Computed values

Q: What does PET-OMat-S (machine-learned potential) give for HfNiPb [Pnma, orthorhombic]?
A: The formation energy per atom is -0.12 eV per atom.

Task: estimate the PET-MAD-S 1.6 (machine-learned potential) result for Ga5P3Se3 [Pmm2].
Answer: formation energy per atom -0.60 eV per atom

Task: estimate the r2SCAN+SOC result for TlPdF₃ [Pm-3m, cubic].
Answer: density of states within about 0.2 eV of the Fermi energy 0.293 states/eV per atom

Q: What does PET-OMAD-S (machine-learned potential) give for Pb₄GeS₅ [I4, tetragonal] (-2.4% biaxial strain in the (001) plane)?
A: The average volume per atom is 23.6 Å³/atom.

Task: estimate the PBEsol result for Co₆NiTi₂Si₂ [P3m1, trigonal].
Answer: average volume per atom 11.4 Å³/atom

Task: estimate the GFN1-xTB (tight binding) result for Si₂C₃ [Imma, orthorhombic] (+1.6% biaxial strain in the (010) plane) (remark: doubtful: the k-mesh, or the interpolation on it, may be too coarse).
Answer: density of states within about 0.2 eV of the Fermi energy 0.212 states/eV per atom

Task: estimate the TM result for Ag₃ReF₇ [Cm, monoclinic] (remark: doubtful: so small a gap may close between the k-points).
Answer: calculated bandgap energy 0.09 eV

Task: estimate the r²SCAN result for MgHg₂ZnTe₄ [P-4m2, tetragonal] (+0.5% uniaxial strain along [001]).
Answer: me* 0.07 m_e

Task: estimate the r²SCAN result for delta-titanium hydride (+1% uniaxial strain along [110]).
Answer: density of states within about 0.2 eV of the Fermi energy 0.387 states/eV per atom, mean carrier speed at the Fermi energy 2.361 10⁵ m/s, strain energy per atom -3.063 meV atom⁻¹ and uniaxial stress (tension positive) -1.985 GPa

Task: estimate the DD-RSH-CAM result for rubidium lead trichloride [R-3c, rhombohedral].
Answer: calculated smallest direct gap 4.420 eV

Q: What does r2SCAN+rVV10 give for SnCdSeTe [P6₃mc, hexagonal] (on the lattice of SnZnSeTe)?
A: The hole effective mass (harmonic mean over directions) is 0.350 m_e.

Task: estimate the r²SCAN result for Pd₂PtSn₄ [C2/m, monoclinic].
Answer: formation energy per atom -0.43 eV per atom